Formula & Symmetry & System & Theory & Remark & Result & experiment \\
\hline
AlBAs2 & R3m, No. 160 & - & r2SCAN & - & density 4.276 g/cm³; mean distance to the nearest neighbour 2.198 Å; lattice constant a 3.695 Å; lattice constant c 36.97 Å; mean distance from the Al site to its 4 nearest neighbours 2.375 Å & - \\
SiO2 & C2/m, No. 12 & - & r2SCAN & - & density 4.074 g/cm³; mean distance to the nearest neighbour 1.769 Å; lattice constant a 12.87 Å; lattice constant b 2.674 Å; lattice constant c 4.272 Å; β of the conventional cell 92.50 ° & SiO2 (phase not stated): density 2.65 g/cm³ (crystalline) \\
La3TiAl2O9 & P-3m1 & - & r2SCAN & - & density 6.482 g/cm³; mean distance to the nearest neighbour 2.055 Å; shortest distance from O to its first shell of neighbours 1.878 Å; longest distance from O to its first shell of neighbours 1.983 Å & - \\
SnIn2Se2Te2 & I-4m2, No. 119 & - & r2SCAN & - & density 6.173 g/cm³; mean distance to the nearest neighbour 2.787 Å; lattice constant a 6.094 Å; lattice constant c 11.03 Å; mean distance from the In site to its 6 nearest neighbours 2.960 Å & - \\
HfVSe3Te & Pm, No. 6 & - & r2SCAN+rVV10 & - & density 6.791 g/cm³; mean distance to the nearest neighbour 2.599 Å; lattice constant a 6.317 Å; lattice constant b 3.636 Å; lattice constant c 12.64 Å; β of the conventional cell 90.35 ° & - \\
Sc2Se & P6_3mc, No. 186 & - & r2SCAN & - & density 4.104 g/cm³; mean distance to the nearest neighbour 2.695 Å; lattice constant a 3.638 Å; lattice constant c 11.93 Å; mean distance from the Se site to its 6 nearest neighbours 2.696 Å & - \\
LiSr2AgP2 & Amm2, No. 38 & - & r2SCAN & - & density 4.274 g/cm³; mean distance to the nearest neighbour 2.756 Å; lattice constant a 8.213 Å; lattice constant b 8.770 Å; lattice constant c 15.19 Å & - \\
Hf4Mo & R-3m, No. 166 & - & r2SCAN & - & density 13.07 g/cm³; mean distance to the nearest neighbour 2.764 Å; lattice constant a 4.906 Å; lattice constant c 14.81 Å; mean distance from the Hf site to its 14 nearest neighbours 3.198 Å & - \\
HfTiZr2Se8 & C2, No. 5 & - & r2SCAN+D3(BJ) & - & density 5.869 g/cm³; mean distance to the nearest neighbour 2.615 Å; lattice constant a 12.28 Å; lattice constant b 7.444 Å; lattice constant c 6.440 Å; β of the conventional cell 90.01 ° & - \\
Ca3TeO6 & R-3, No. 148 & - & r2SCAN & - & density 4.285 g/cm³; mean distance to the nearest neighbour 2.044 Å; lattice constant a 5.782 Å; lattice constant c 13.81 Å; mean distance from the Te site to its 6 nearest neighbours 1.925 Å & - \\
FeGeO2 & P4/nmm, No. 129 & - & r2SCAN+rVV10 & not the ground state & density 4.817 g/cm³; mean distance to the nearest neighbour 2.003 Å; lattice constant a 3.764 Å; lattice constant c 7.811 Å; mean distance from the Fe site to its 4 nearest neighbours 1.966 Å & - \\
Cu8InSn2 & C2/m & - & PBEsol & - & density 9.132 g/cm³; mean distance to the nearest neighbour 2.592 Å; lattice constant a 14.56 Å; lattice constant b 3.690 Å; lattice constant c 6.103 Å; β of the conventional cell 107.3 ° & - \\
HfMgTi2Sb2 & I4mm, No. 107 & - & r2SCAN & - & density 7.130 g/cm³; mean distance to the nearest neighbour 2.902 Å; lattice constant a 4.197 Å; lattice constant c 14.33 Å; mean distance from the Sb site to its 9 nearest neighbours 2.938 Å & - \\
W2TiS5Te & Cm, No. 8 & - & HSE06+D3 & - & density 6.546 g/cm³; mean distance to the nearest neighbour 2.415 Å; lattice constant a 16.06 Å; lattice constant b 3.247 Å; lattice constant c 7.468 Å; β of the conventional cell 113.6 ° & - \\
AlSbSe & P2_1/m, No. 11 & - & HSE06+D3 & - & density 4.202 g/cm³; mean distance to the nearest neighbour 2.511 Å; lattice constant a 6.410 Å; lattice constant b 3.897 Å; lattice constant c 7.461 Å; β of the conventional cell 105.1 ° & - \\
TaTiSi2 & R-3m & - & r2SCAN & - & density 7.101 g/cm³; mean distance to the nearest neighbour 2.546 Å; lattice constant a 3.605 Å; lattice constant c 17.77 Å; mean distance from the Ti site to its 6 nearest neighbours 2.539 Å & - \\
Mg4Sn3 & Immm, No. 71 & at 1 GPa & r2SCAN & - & density 4.711 g/cm³; mean distance to the nearest neighbour 3.107 Å; change in volume -1.940 % & - \\
Au7Al3 & C2/m, No. 12 & - & PBEsol & - & density 14.56 g/cm³; lattice constant a 14.00 Å; lattice constant c 5.640 Å; mean distance from the Au site to its first shell of neighbours 2.935 Å & - \\
Au2CuIn & I4/mmm, No. 139 & - & r2SCAN & - & density 14.00 g/cm³; mean distance to the nearest neighbour 2.842 Å; lattice constant a 4.224 Å; lattice constant c 7.610 Å; shortest distance from Au to another atom 2.842 Å & - \\
ZrRuCo4 & F-43m & +2% biaxial strain in the (001) plane & PBEsol & - & density 9.328 g/cm³; mean distance to the nearest neighbour 2.482 Å; shortest distance from Co to its first shell of neighbours 2.354 Å; longest distance from Co to its first shell of neighbours 2.415 Å; strain normal to the (001) plane -1.926 % & - \\
Ru7In3 & C2/m, No. 12 & - & r2SCAN & - & density 11.31 g/cm³; mean distance to the nearest neighbour 2.626 Å; lattice constant a 12.90 Å; lattice constant b 4.504 Å; lattice constant c 5.464 Å; β of the conventional cell 103.5 ° & - \\
C10H10Cl2N2Pd & C2/m, No. 12 & - & r2SCAN+rVV10 & - & density 1.977 g/cm³; mean distance to the nearest neighbour 1.240 Å; lattice constant a 7.321 Å; lattice constant b 14.25 Å; lattice constant c 5.403 Å; β of the conventional cell 91.37 ° & - \\
Sr4CdS5 & I4/m, No. 87 & - & HSE06 & - & density 3.963 g/cm³; mean distance to the nearest neighbour 2.877 Å; lattice constant a 9.352 Å; lattice constant c 5.972 Å; mean distance from the Cd site to its 6 nearest neighbours 2.881 Å & - \\
Rb4RuO4 & C2/m, No. 12 & - & r2SCAN & - & density 4.395 g/cm³; mean distance to the nearest neighbour 2.300 Å; lattice constant a 9.677 Å; lattice constant b 6.490 Å; lattice constant c 6.358 Å; β of the conventional cell 106.4 ° & - \\
Al7PSb6 & I-4m2, No. 119 & - & HSE06 & - & density 4.038 g/cm³; mean distance to the nearest neighbour 2.616 Å; lattice constant a 4.292 Å; lattice constant c 42.44 Å; mean distance from the P site to its 4 nearest neighbours 2.475 Å & - \\
cubic Laves phase HfNi2 & - & - & r2SCAN & doubtful: two programs disagree under PBEsol & density 12.15 g/cm³ & - \\
BaSi2 & P4332 & -1.5% biaxial strain in the (001) plane & r2SCAN & - & density 4.280 g/cm³; mean distance to the nearest neighbour 2.736 Å; shortest distance from Si to its first shell of neighbours 2.429 Å; longest distance from Si to its first shell of neighbours 2.440 Å; strain normal to the (001) plane 1.270 % & unstrained BaSi2 (orthorhombic BaSi2 type, Pnma): density 3.54 g/cm³ \\
Ca2NiO3F & P4/nmm, No. 129 & - & r2SCAN & - & density 4.126 g/cm³; mean distance to the nearest neighbour 2.047 Å; lattice constant a 3.641 Å; lattice constant c 12.50 Å; mean distance from the Ca site to its 9 nearest neighbours 2.541 Å & - \\
AgPt3Cu2Al3 & Pmm2, No. 25 & - & r2SCAN & - & density 10.01 g/cm³; mean distance to the nearest neighbour 2.446 Å; lattice constant a 4.090 Å; lattice constant b 4.096 Å; lattice constant c 8.920 Å; mean distance from the Ag site to its 10 nearest neighbours 2.739 Å & - \\
Ga3B5N5As3 & P3m1, No. 156 & - & r2SCAN+rVV10 & - & density 4.963 g/cm³; mean distance to the nearest neighbour 1.915 Å; lattice constant a 2.828 Å; lattice constant c 26.96 Å; mean distance from the Ga site to its first shell of neighbours 2.480 Å & - \\
Zr2MnIr2NiAl2 & P-4m2, No. 115 & - & PBEsol & - & density 10.34 g/cm³; mean distance to the nearest neighbour 2.668 Å; lattice constant a 4.364 Å; lattice constant c 6.193 Å; mean distance from the Zr site to its 8 nearest neighbours 2.676 Å & - \\
Sc2AlBN4 & Pm, No. 6 & - & r2SCAN & - & density 3.712 g/cm³; mean distance to the nearest neighbour 1.773 Å; lattice constant a 4.622 Å; lattice constant b 3.052 Å; lattice constant c 5.831 Å; β of the conventional cell 92.12 ° & - \\